We ran GFN1-xTB (tight binding) on AlIn4N5 [I-4m2] and found that its lowest optical phonon at the zone centre (negative if imaginary) is 55.87 cm⁻¹.
When KLiCu2Br4 [I222] (-1% uniaxial strain along [010]) is calculated with DFT (r2SCAN), the lowest optical phonon at the zone centre (negative if imaginary) is 36.94 cm⁻¹.
When CdPb5S6 [C2/m] is calculated with DFT (r2SCAN), the lowest optical phonon at the zone centre (negative if imaginary) is 37.44 cm⁻¹.
We ran PET-MAD-S 1.6 (machine-learned potential) on Cu2GeLa6Se14Si [P3] (ε_[1-100] = -3.6%, uniaxial) and found that its lowest optical phonon at the zone centre (negative if imaginary) is 27.85 cm⁻¹.
We ran MACE-MPA-0 (machine-learned potential) on Cr4NbTi [F-43m] and found that its lowest optical phonon at the zone centre (negative if imaginary) is 150.7 cm⁻¹.
We ran DFT (r2SCAN) on Al2ZnZr [P4/mmm] and found that its lowest optical phonon at the zone centre (negative if imaginary) is 136.2 cm⁻¹.
We ran DFT-PBEsol on Au6CuPdSc4 [I4mm] and found that its lowest optical phonon at the zone centre (negative if imaginary) is 45.19 cm⁻¹.
When Al2Co3V [P4/mmm] is calculated with DFT-PBEsol, the lowest optical phonon at the zone centre (negative if imaginary) is 154.1 cm⁻¹.
When ClF2La [R-3m] is calculated with HSE06+D3, the lowest optical phonon at the zone centre (negative if imaginary) is 51.30 cm⁻¹.
We ran DFT-PBEsol on Al8CuTiW2 [P312] and found that its lowest optical phonon at the zone centre (negative if imaginary) is 78.68 cm⁻¹, its resistivity from phonons at 300 K (in the basal plane) is 129.5 μΩ cm, its resistivity from phonons at 300 K (along c) is 119.1 μΩ cm, its electron-phonon coupling constant λ is 0.594 and its electrons' mean free path at 300 K is 2.548 nm.
We ran DFT-PBEsol on MgZrO3 [R32] and found that its lowest optical phonon at the zone centre (negative if imaginary) is 195.8 cm⁻¹, its mean lattice thermal conductivity at 300 K is 8.944 W/(m K), its lattice thermal conductivity across the c axis at 300 K is 8.116 W/(m K), its lattice thermal conductivity along the c axis at 300 K is 10.60 W/(m K) and its mean lattice thermal conductivity at 300 K with a single isotope of each element is 9.034 W/(m K).
We ran rVV10 on Pt2S2Te4Zr [P3m1] and found that its lowest optical phonon at the zone centre (negative if imaginary) is 24.07 cm⁻¹.
When O6TaVZn [P1] (+3% biaxial strain in (001), no Poisson relaxation) is calculated with DFT-PBEsol, the lowest optical phonon at the zone centre (negative if imaginary) is 59.67 cm⁻¹, the mean electronic relative permittivity is 3.887 and the long-wavelength refractive index (mean over directions) is 1.972.
When Mg2Pb2SSe3 [P3m1] (constrained to the Mg2Cd2SSe3 lattice) is calculated with PET-OMat-S+D3(BJ) (machine-learned potential), the lowest optical phonon at the zone centre (negative if imaginary) is -37.75 cm⁻¹.
We ran PET-MAD-S 1.6 (machine-learned potential) on Cs5FH4 [C2/m] and found that its lowest optical phonon at the zone centre (negative if imaginary) is 35.95 cm⁻¹.
We ran PET-OMAD-S (machine-learned potential) on Ag2CuSbTe4 [I-42m] and found that its lowest optical phonon at the zone centre (negative if imaginary) is 21.51 cm⁻¹.